Calculated properties

DFT (LDA) run on Pb4SnTe5 (100) (Immm, No. 71), 4.5 Å film finished: VBM depth below vacuum = 4.76 eV
DFT-PBEsol run on KNa2VSe4 (I-42m), (100) surface, 3.7 Å film finished: VBM depth below vacuum = 5.42 eV
TASK run on SnPt3S4Se4 (Cm), sheet, 2 layers (remark: doubtful) finished: VBM depth below vacuum = 6.01 eV
r²SCAN+D3(BJ)-ATM run on Mo2Se3Te, neutral Te vacancy in a sheet, 36-atom cell (remark: doubtful) finished: VBM depth below vacuum = 5.62 eV
DFT-r2SCAN run on ordered AlP0.5Sb0.5 (11-20) (R3m, No. 160), 8.2 Å film finished: VBM depth below vacuum = 5.34 eV
r²SCAN+D3(BJ) run on ZrSe2I2 (C2/m, No. 12), freestanding sheet, 3 layers finished: VBM depth below vacuum = 5.96 eV
vdW-DF2 run on InBNP (010) (Cm, No. 8), 6.0 Å film finished: VBM depth below vacuum = 5.16 eV
DFT-r2SCAN run on HgZnSSe (110) (P2221, No. 17), 16.3 Å film finished: VBM depth below vacuum = 5.79 eV
HISS run on Hf2Pt2S3Se5, neutral S-on-Pt antisite defect (S_Pt) in a sheet, 36-atom cell (remark: doubtful) finished: VBM depth below vacuum = 6.37 eV
SOGGA run on GeO2 (C2/m), (001) surface, 10.6 Å film finished: VBM depth below vacuum = 8.19 eV
PBEsol+D3(BJ) run on ordered Ba0.5Sr0.5Te (11-20) (R3m, No. 160), 11.7 Å film finished: VBM depth below vacuum = 3.89 eV
r²SCAN+D4 run on γ-InSe (R3m, No. 160), freestanding sheet, 2 layers finished: VBM depth below vacuum = 5.91 eV
GAM run on Ga2AlN2P (100) (Imm2, No. 44), 6.8 Å film finished: VBM depth below vacuum = 5.42 eV
rMS-RPBEl run on ordered In0.875Ga0.125Se (R3m, No. 160), freestanding sheet, 2 layers (remark: doubtful) finished: VBM depth below vacuum = 5.62 eV
AM05 run on NaLiZnSe2 (010) (C2/m, No. 12), 8.1 Å film finished: VBM depth below vacuum = 4.70 eV
LAK run on zinc-blende BeO (110), 10.8 Å film finished: VBM depth below vacuum = 7.67 eV
r²SCAN+rVV10 run on CoAsTe (001) (P213, No. 198), 14.8 Å film finished: VBM depth below vacuum = 5.03 eV
DFT-r2SCAN run on fergusonite LaNbO4 (110) (C2/c, No. 15), 4.9 Å film finished: VBM depth below vacuum = 7.17 eV
r²SCAN+D3(BJ) run on Ga5N2P3 (100) (Imm2, No. 44), 7.1 Å film finished: VBM depth below vacuum = 5.66 eV
rVV10 run on PtPdSe4 (C2/m), sheet, 1 layer finished: VBM depth below vacuum = 5.68 eV
DFT-HSE06 run on ScAgTe2O8 (010) (Cmmm, No. 65), 10.7 Å film finished: VBM depth below vacuum = 6.65 eV
HISS run on HfZrSe3Te (C2/m, No. 12), freestanding sheet, 1 layer finished: VBM depth below vacuum = 5.93 eV
HSE12s run on Rb2PBr5, (100) thin film, about 12 Å thick (on the ordered crystal's own axes), with I for the outermost Br finished: VBM depth below vacuum = 6.19 eV
HSE12s run on Sn2PtS6 (C2/m, No. 12), freestanding sheet, 2 layers finished: VBM depth below vacuum = 7.07 eV